* MoP (space group P-6m2), Pd migration by the vacancy mechanism, on P's site, paired with a vacancy of P, rich limits set by the pure elements or spontaneous vacancies, ignoring other compounds: r2SCAN (remark: this method missed its lab check; diffusion in real samples may be far faster) Ea for diffusion, equilibrium cv, Mo-rich 3.47 eV, Ea for diffusion, equilibrium cv, P-rich 4.89 eV
* HfN (space group Fm-3m), Fe migration by the vacancy mechanism, on Hf's site, paired with a vacancy of Hf, rich limits set by the pure elements or spontaneous vacancies, ignoring other compounds: r2SCAN (remark: this method missed its lab check; diffusion in real samples may be far faster) Ea for diffusion, equilibrium cv, Hf-rich 4.09 eV, Ea for diffusion, equilibrium cv, N-rich 3.20 eV
* HfB2 (space group P6/mmm), Y migration by the vacancy mechanism, on Hf's site, paired with a vacancy of Hf, rich limits set by the pure elements or spontaneous vacancies, ignoring other compounds: RPBE on r²SCAN geometries (remark: the same calculation in r2SCAN missed its lab check; may not be converged with the cell's size; diffusion in real samples may be far faster) Ea for diffusion, equilibrium cv, Hf-rich 10.74 eV, Ea for diffusion, equilibrium cv, B-rich 7.81 eV
* OsAl (space group Pm-3m), Ni migration by the vacancy mechanism, on Os's site, paired with a vacancy of Os, rich limits set by the pure elements or spontaneous vacancies, ignoring other compounds: PBEsol on r²SCAN geometries (remark: the same calculation in r2SCAN missed its lab check; an upper bound; diffusion in real samples may be far faster) Ea for diffusion, equilibrium cv, Os-rich 4.36 eV, Ea for diffusion, equilibrium cv, Al-rich 3.66 eV
* Si2 Zr1 (space group Cmcm), vacancy-mediated Hf diffusion, on Zr's site, paired with a Zr vacancy, axes c < a < b, rich limits from the pure elements or spontaneous vacancy formation, competing phases ignored: RPBE on r²SCAN geometries (remark: the same calculation in r2SCAN missed its lab check; diffusion in real samples may be far faster) Ea for diffusion, equilibrium cv, Zr-rich 8.06 eV, Ea for diffusion, equilibrium cv, Si-rich 6.40 eV
* Si2 Ti1 (space group Cmcm), vacancy-mediated La diffusion, replacing silicon, paired with a silicon vacancy, axes a < c < b, rich limits from the pure elements or spontaneous vacancy formation, competing compounds not considered: optB86b-vdW on r²SCAN geometries (remark: the same calculation in r2SCAN missed its lab check; diffusion in real samples may be far faster) Ea for diffusion, equilibrium cv, Ti-rich -0.06 eV, Ea for diffusion, equilibrium cv, Si-rich 0.79 eV
* PtAl2 (space group Fm-3m), Ca migration by the vacancy mechanism, on Al's site, paired with a vacancy of Al, rich limits set by the pure elements or spontaneous vacancies, ignoring other compounds: RPBE on r²SCAN geometries (remark: the same calculation in r2SCAN missed its lab check; diffusion in real samples may be far faster) Ea for diffusion, equilibrium cv, Pt-rich 1.08 eV, Ea for diffusion, equilibrium cv, Al-rich 2.40 eV
* RuSi (space group Pm-3m), Be migration by the vacancy mechanism, on Si's site, paired with a vacancy of Si, rich limits set by the pure elements or spontaneous vacancies, ignoring other compounds: PBEsol on r²SCAN geometries (remark: the same calculation in r2SCAN missed its lab check; may not be converged with the cell's size; diffusion in real samples may be far faster) Ea for diffusion, equilibrium cv, Ru-rich 2.37 eV, Ea for diffusion, equilibrium cv, Si-rich 3.29 eV
* Al3 Ni2 (space group P-3m1), vacancy-mediated Ti diffusion, Ni sublattice, paired with V_Ni, rich limits at the elemental references or the onset of spontaneous vacancy formation, other compounds not considered: RPBE on r²SCAN geometries (remark: the same calculation in r2SCAN missed its lab check; an upper bound; diffusion in real samples may be far faster) Ea for diffusion, equilibrium cv, Ni-rich 2.91 eV, Ea for diffusion, equilibrium cv, Al-rich 1.42 eV
* Mo3 Si1 (space group Pm-3n), vacancy-mediated Mo self-diffusion, self-diffusion, chemical potentials bounded by the elemental phases or spontaneous vacancy formation, competing compounds not considered: PBEsol on r²SCAN geometries (remark: the same calculation in r2SCAN missed its lab check; an upper bound; diffusion in real samples may be far faster) Ea for diffusion, equilibrium cv, Mo-rich 5.53 eV, Ea for diffusion, equilibrium cv, Si-rich 5.03 eV
* N1 Ti1 (space group Fm-3m), vacancy-mediated Sn diffusion, N sublattice, paired with V_N, rich limits at the elemental references or the onset of spontaneous vacancy formation, other compounds not considered: PBEsol on r²SCAN geometries (remark: the same calculation in r2SCAN missed its lab check; diffusion in real samples may be far faster) Ea for diffusion, equilibrium cv, Ti-rich 2.85 eV, Ea for diffusion, equilibrium cv, N-rich 5.39 eV
* NbAl3 (space group I4/mmm), Ta migration by the vacancy mechanism, on Al's site, paired with a vacancy of Al, rich limits set by the pure elements or spontaneous vacancies, ignoring other compounds: RPBE on r²SCAN geometries (remark: the same calculation in r2SCAN missed its lab check; an upper bound; diffusion in real samples may be far faster) Ea for diffusion, equilibrium cv, Nb-rich 2.33 eV, Ea for diffusion, equilibrium cv, Al-rich 2.89 eV